Computed values

optB88-vdW on rev-vdW-DF2 geometries gives an ordered monolayer of the thiol C12H23F3S (R-SH → RS* + H*, R = 12,12,12-trifluorododecyl, H* on a surface anion) on bare w-ZnO(10-10) (packing density 2.39 molecules/nm², 2 per supercell) (remark: this kind of calculation missed its lab check; such changes were mostly too negative) a work function shift ΔΦ on coating (vacuum-level step, excluding band bending) of -0.74 eV.
r2SCAN on r2SCAN+rVV10 geometries predicts that a surface Hf atom (bonded to 6 O, and to N of the adsorbate; 1.8 Å below the adsorbate-free surface's top heavy atom) beside the adsorbed product of the step O-Sn(NMe2)3* + H2O → O-Sn(NMe2)2(OH)* + HNMe2 (earlier: Sn(NMe2)4 binds at O-H and loses NMe2 as HNMe2) on hydroxylated (-111) surface of monoclinic HfO2 with 2.3 terminal and 2.3 bridging OH groups per nm² (adsorbate coverage of 0.76 per nm²) (remark: the product may have lower forms) has a ground-state Bader charge of Hf of 2.65 e and an atoms-in-molecules (AIM) charge on Hf with the core vacancy present and its charge counted of 2.76 e.
PBEsol predicts that the band of the bend of NH bonded to three Al (4 modes per cell) at the reacting site before the step N-H* + HfCl4 → N-HfCl3* + HCl on AlN(10-10) passivated with one NH2 group on every outermost Al and one H atom on every outermost N (in-plane cell area of 0.9 nm²) (remark: not checked against measurements) has an IR band intensity per simulation cell (electric field along the surface normal) of 0.7 km/mol.
HSE06 on r2SCAN geometries predicts that an H atom (of a hydroxyl; nearest O at 0.972 and 2.17 Å; its O has Ga at 1.89 Å (which has 4 O), Ga at 1.92 Å (5 O)) at interstitial H (charge -1; as a hydroxyl; nearest metals Ga at 2.6 Å, Ga at 2.6 Å, Ga at 2.8 Å, Ga at 3.4 Å and Zn at 3.4 Å) in In-Ga-Zn oxide (amorphous, 2:3:1 metal atomic ratio) (remark: such values missed their lab check, which had only other elements; a learned potential made the glass; it may ionize in a larger cell; metals trap two of the electrons, and in HSE06 such forms are almost never as stable as charge +1) has a ²H C_Q of 0.275 MHz and a η (EFG) of 0.07.
r2SCAN gives F interstitial in amorphous Ga-Zn-O (Ga:Zn = 2:1) (averaged across sites, EF at the CBM, relative to half the F2 energy) (remark: a learned potential made the glass; not checked against measurements) an energy of formation for charge state -1 of -3.55 eV.
a mean-field microkinetic model on optB88-vdW//rev-vdW-DF2 (worse than guessing on published processes) predicts that thermal ALD of CuAl2 on Al-terminated θ-CuAl2(001) from [Cu(iPr-amd)]2, then Al(CH3CH(CH2)CH3)3 (doses: 10 Pa for 2 s then 100 Pa for 10 s, with 5 s purges, iPr-amd: N,N'-diisopropylacetamidinate) (remark: this model missed its lab check; the precursor already loosens a ligand as it lands; the model has no sink for the precursor's carbon, so any that stays limits growth; saturation is unsure, as dense layers rebuild the surface; growth, with solid AlN favoured; the co-reactant alone keeps depositing its own metal; the cycles swing, perhaps falsely, and their mean is taken) has a net number of Al atoms deposited per unit area per cycle at 200 °C of 0.58 atoms/nm² and a net number of Cu atoms deposited per unit area per cycle at 200 °C of 0.28 atoms/nm².
r2SCAN+rVV10 predicts that the RuO2/o-Hf0.5Zr0.5O2/RuO2 stack in short circuit ((001)-oriented Pca2_1 film, O-terminated (100) electrodes) (8 cation planes thick, ordered alloy, rutile RuO2 strained to fit the film, abrupt single-domain model, polarization counted from cubic fluorite, with 1/2 O removed and 1/2 F added for each outermost cation at its top interface, at the bottom electrode) (remark: this method missed its lab check; an electrode reconstructed; sensitive to spin; includes any change in the interface's bonding) has an n-type SBH difference between polarization states (away from minus toward the electrode) of 1.60 eV and an effective screening length of the metal–ferroelectric interface of 0.193 Å.
optB86b-vdW on r2SCAN geometries gives vacancy-mediated Fe diffusion in cubic TiC (titanium monocarbide) (Fm-3m, no. 225) (on the C sublattice, in a pair with one C vacancy) a local magnetic moment on Fe in the most stable configuration of 0.25 μ_B.
r2SCAN+rVV10 gives a free-standing Hf0.5Zr0.5O2 slab (parent phase: tetragonal P42/nmc, orientation: (101), cation layers: 6) (indexed on a 3.6 × 3.6 × 5.2 Å cell, Hf and Zr in alternate planes, bare, doped with 1 La for Hf and 1 F for O per 45 Å² cell, dopants in the middle layers) (remark: not checked against measurements; the doped film is only metastable; the k-mesh can miss a band edge) an ionisation energy on the higher-vacuum-level side of 7.13 eV, a surface ionization potential on the side where the vacuum level lies lower of 6.96 eV, an electron affinity (EA) at the higher-vacuum-level face of 3.04 eV, a lower-vacuum-level-side electron affinity of 2.86 eV and a theoretical bandgap energy (counting any surface states) of 4.1 eV.
harmonic transition-state theory on rev-vdW-DF2 gives the reaction Ir(CH2CHCH2)3* → Ir(CH2CHCH2)2* + CH2CHCH2* on Ir(111) precovered with 3.7 CH3C per nm² (1.61 nm² cell) (remark: this method missed its lab check on clean surfaces' barriers) a 200 °C forward rate constant, log10(k/s⁻¹) of 1.8, a 300 °C forward rate constant, log10(k/s⁻¹) of 3.8, a 400 °C forward rate constant, log10(k/s⁻¹) of 5.2, a lg(k_rev/s⁻¹) at 300 °C, site-normalised, unit coverages of -19.1 and a decadic logarithm of the reactive sticking coefficient at 300 °C in the absence of blocking by the layer of -7.6.
PBEsol ΔSCF on r2SCAN+rVV10 geometries predicts that a Si atom (in H8NSi3; bonded to 2 H and N, and to 4 Cu of the surface) of reacted trisilylamine (split into H8NSi3 (on Cu) and H (on Cu)) on bare Cu(100) surface (adsorbate coverage of 0.99 per nm²) (remark: its lab check passed, but had no case like this; other products may be lower) has a Si 2p3/2 binding energy (referenced to the Fermi level, calibrated to one measured line) of 100.41 eV.
RPBE on r2SCAN geometries predicts that Mn on B's site in TiB2 (P6/mmm) (remark: not checked against measurements; may not be converged with the cell's size) has a solution energy of Mn relative to bulk Mn and bulk B of 5.77 eV.
r2SCAN with HSE06 band edges predicts that a Re-for-Dy substitution in cubic dysprosia (Wyckoff 8a site with 6 O neighbours, mean distance 2.28 Å, under the most favourable growth conditions, Δμ_Re = 0 eV and Δμ_Dy = -5.42 eV relative to the elemental phases) (remark: an unsure finite-size correction; the guest's 4f shell is frozen; not checked against measurements) has a charge-state +4 formation energy (EF at the VB maximum) of -7.04 eV.
PBEsol gives (Zn, Si)-codoped w-Al0.67Sc0.33N with Zn on 4.17% and Si on 4.17% of cation sites (0 GPa, one Al28Sc16Si2Zn2N48 quasirandom supercell, spatially uniform +P to −P switching through P6_3/mmc) (remark: not checked against measurements) a polarization switching barrier of 59.8 meV per formula unit, an E_reversed − E_initial (dopants fixed in place) of 3.4 meV per formula unit and a ferroelectric polarization Ps along c, half of the total reversal 2P_s of 111.0 μC/cm².
r2SCAN ΔSCF gives a pair made of a Cl-for-Se substitution and a Mo-for-W substitution in 2H-tungsten diselenide (P63/mmc, no. 194) (2H polytype, at the measured lattice, charge +1, atom: Mo with 1 Cl at 2.47 Å and 5 Se at 2.52 to 2.53 Å, part of the defect) (remark: such values missed their lab check, which had only other elements) a Mo 3d core-level binding energy shift relative to substitutional Mo on the W site in charge state 0 of 0.61 eV, an initial-state contribution to the Mo 3d core-level shift relative to substitutional Mo on the W site in charge state 0 of 0.64 eV and a final-state screening term in ΔEB(Mo 3d) relative to Mo_W(q = 0) of -0.03 eV.
HSE06 (partly with r2SCAN force constants) + T-matrix and Boltzmann transport gives an Ir-for-C substitution in 4H-silicon carbide (4H structure, iridium relaxes away from the quasi-cubic carbon site, net charge -1, 1 × 10^20 defects/cm^3, ignoring scattering by free carriers, mean over all directions) (remark: the same calculation in r2SCAN missed its lab check on dopants that give free carriers; the defect's scattering is probably a little low; from a small supercell, whose images affect the defect strongly) a lattice thermal conductivity κL at room temperature including only the force-constant perturbation of the defect of 248 W/(m K).
r2SCAN+rVV10 gives the reaction O-SnMe3* + NH3 → O-SnMe2(NH2)* + CH4 (co-reactant's ligand exchange; following O-H* + SnMe4 → O-SnMe3* + CH4; the grafted Sn is bonded to one O of the surface) on (101) surface of α-cristobalite SiO2 with 4.9 Q³ silanols per nm² (in-plane supercell area of 1.63 nm²) (remark: not checked against measurements) a reactant adsorption energy (negative if bound) of -0.69 eV, a net energy change from isolated reactants to isolated products of -0.61 eV, a net energy change for adsorption plus surface reaction, starting from separated reactants and excluding product desorption of -0.75 eV and a gaseous product desorption energy of 0.14 eV.
HSE06 gives a Pb-for-Cd substitution in CdTe (cadmium telluride) (net spin moment: 1 μB for charge +1, 0 μB for charge 0) a (+/0) level relative to the valence band maximum of 0.45 eV and a (+/0) level's depth below the conduction band minimum of 1.06 eV.
r2SCAN gives a Zn atom (bonded to 4 O; 3.98 Å from the defect) at interstitial H (charge -1; as a hydroxyl; nearest metals Zn at 2.4 Å, Zn at 2.4 Å, Zn at 2.4 Å, Ga at 2.6 Å and In at 2.7 Å) in In-Ga-Zn oxide (amorphous, 5:1:6 metal atomic ratio) (remark: such values missed their lab check; a learned potential made the glass; it may ionize in a larger cell; metals trap two of the electrons, and in HSE06 such forms are almost never as stable as charge +1; includes a lasting rearrangement of the glass) a C_Q(⁶⁷Zn) of -17.4 MHz and a η (EFG) of 0.67.
r2SCAN-D4//ωB97X-D3(BJ) predicts that the gas-phase protolysis SiHCl(NH2)2 + NH3 → SiH(NH2)3 + HCl (remark: the same calculation in ωB97M-V missed its lab check on activation energies) has a 298 K enthalpy of the transition structure for elementary step 1 of 2 on the singlet PES relative to infinitely separated reactants of 15.6 kJ mol⁻¹.
r2SCAN+rVV10 gives polar orthorhombic (Pca21) HfO2 with Sr on 6.25% of the cation sites and compensating vacancies on 3.12% of the O sites (clamped to the polar phase's (001) plane at 0% biaxial strain, in its own lowest orientation, one quasi-random Hf30Sr2O62 cell) (remark: not checked against measurements) a theoretical bandgap energy (counting any defect levels) of 4.1 eV.
r2SCAN+rVV10 on rev-vdW-DF2 geometries predicts that an ordered monolayer of the amine C8H19N (R-NH2 → RNH2*, R = octyl) on clean platinum (111) surface (packing density 5 molecules/nm², 1 per supercell) (remark: not checked against measurements) has a reaction energy per molecule relative to the uncoated surface and gas-phase molecules (negative = favorable) of -1.66 eV and a substrate work function before coating of 5.84 eV.
RPBE//rev-vdW-DF2 gives Si3H8 adsorbed on Si-terminated PtSi(011) (axes b < a < c) precovered with 3.8 CH2CHCH2 per nm² (in-plane cell area 1.58 nm²) (remark: the same calculation in rev-vdW-DF2 missed its lab check on clean surfaces) a ΔE_ads (negative for stable adsorption) of 0.31 eV and a change in E_ads with respect to the pristine surface (positive = less strongly bound) of 0.01 eV.
ωB97M-V//ωB97X-D3(BJ) predicts that the gas-phase ion-pair formation e⁻ + AlMe2(iPr-amd) → AlMe(iPr-amd)⁺ + CH3⁻ + e⁻ (iPr-amd: N,N'-diisopropylacetamidinato) (remark: not checked against measurements) has a thermochemical threshold at 0 K of 8.37 eV.
r2SCAN with a full core hole predicts that an O atom (neighbours Ga at 1.82 Å (which has 4 O), Zn at 1.95 Å (4 O), Zn at 1.96 Å (4 O)) in amorphous Ga-Zn mixed oxide with a molar Ga-to-Zn ratio of 1:2 (quenched, defect-free, sample ID 5, 1 eV broadening applied, energy calibrant: measured ZnO peak) (remark: such values missed their lab check; a learned potential made the glass) has an O K-edge absorption threshold (taken at a cross-section of 0.25 Mb) of 532.30 eV, an O K-edge XAS centroid (528–548 eV) of 538.56 eV, a position of the 1st of 2 absorption peaks at the O K edge of 534.2 eV and an O K-edge NEXAFS peak energy (2nd peak out of 2) of 541.3 eV.
rev-vdW-DF2 predicts that Zr(C2H5)F3 on Al-terminated D0₂₃-ZrAl3(110) has a longest Zr-F bond length in the adsorbate of 2.15 Å.
HSE06 on r2SCAN geometries predicts that an O atom (bonded to 1 Ga and 3 Zn; 3.04 Å from the defect) at an O vacancy (charge 0; the missing O was bonded to 2 In, 1 Ga and 1 Zn; nearest metals In at 2.3 Å, In at 2.4 Å, Zn at 2.5 Å, Ga at 3.0 Å and Zn at 3.2 Å) in In-Ga-Zn oxide (amorphous, 2:1:3 metal atomic ratio) (remark: such values missed their lab check; a learned potential made the glass) has a ¹⁷O quadrupolar coupling constant C_Q of -3.48 MHz.
r2SCAN gives Sn on La's site in hexagonal La2O3 (P-3m1) (net spin 1 μB at charge -2 and 0 μB at charge -3) (remark: one charge is never the lowest (negative U); the same atoms are lower as another defect; the host also self-traps holes; such energies were too low in their lab check) a vertical luminescence energy for valence-band hole capture, initial defect charge -3 of 2.71 eV.
DD-r2SCAN predicts that a pair made of a Li-for-Ga substitution and F at an interstitial site in GaN (gallium(III) nitride) (net spin moment: 1 μB for charge -2, 0 μB for charge -3) (remark: the pair isn't bound at some charges) has a (2−/3−) level relative to the valence band maximum of 2.63 eV and a (2−/3−) level's depth below the conduction band minimum of 1.06 eV.
r2SCAN gives the nearest metal to an H on metal at an O vacancy holding one H (charge -1; with two electrons trapped on metals) in In-Ga-Zn oxide (amorphous, 3:2:1 metal atomic ratio) (remark: such values missed their lab check; a learned potential made the glass; most sites may ionize in a larger cell; some sites include a lasting rearrangement of the glass; most sites are probably less stable than at charge +1) a maximum absolute ⁷¹Ga quadrupolar coupling constant C_Q among 15 sites where that atom is Ga of 37.8 MHz, a SD (1σ) of absolute ⁷¹Ga C_Q values (15 Ga sites) of 7.5 MHz, an average magnitude of ⁷¹Ga C_Q in GaO_3H_1 environments (7 sites) of 22.7 MHz and an average magnitude of ⁷¹Ga C_Q in GaO_4H_1 environments (8 sites) of 20.6 MHz.
PBEsol gives In on Ta's site at the 1/2⟨111⟩ screw dislocation in Ta (Im-3m) (Burgers vector 1/2⟨111⟩, line along ⟨111⟩, one defect per 8.5 Å of line) a nearest-neighbor distance of In at the dislocation core of 2.83 Å, a Loewdin partial charge of the indium atom at the dislocation core of -0.73 e, a distance of the lowest-energy site from the dislocation core centre of 3.0 Å and an excess Voronoi volume of its most stable site in the clean dislocation core of 0.6 %.
HSE06 gives an As dangling bond (backed by three Ga) with O in place of the As near the interface of HfO2 on GaAs(110) (1.1 Å into the GaAs from interface 2, the lower (110) face of GaAs against HfO2) (remark: one site in one model; this method missed its lab check) an isotropic hyperfine coupling constant A_iso of the 69Ga nucleus with the most spin density, charge state -1 of 1798.6 MHz.